With PBE, we obtain for BaAl2HfO6 in P4/mmm a mass per unit volume of 7.214 g/cm^3, an average distance from each atom to its closest neighbor of 2.011 Å, an a-axis lattice constant of 3.775 Å, a c lattice constant of 7.524 Å and a mean Ba-site bond distance (CN = 12) of 2.814 Å.
With r2SCAN, we obtain for LiBiMoO6 in Imma a mass per unit volume of 4.761 g/cm^3, an average distance from each atom to its closest neighbor of 2.001 Å, an a-axis lattice constant of 7.356 Å, a b lattice parameter of 7.385 Å, a c lattice constant of 10.47 Å and a mean Mo-site bond distance (CN = 6) of 1.897 Å.
With PBEsol, we obtain for NbZr2SnO8 in Amm2 a mass per unit volume of 6.389 g/cm^3, an average distance from each atom to its closest neighbor of 2.046 Å, an a-axis lattice constant of 3.582 Å, a b lattice parameter of 7.232 Å, a c lattice constant of 10.47 Å and a mean Nb-site bond distance (CN = 4) of 1.974 Å.
With r2SCAN, we obtain for CuTa in Pm-3m, No. 221 (started as CsCl type) a mass per unit volume of 13.63 g/cm^3, an average distance from each atom to its closest neighbor of 2.685 Å, an a-axis lattice constant of 3.100 Å and a minimum distance from Cu to any other atom of 2.685 Å.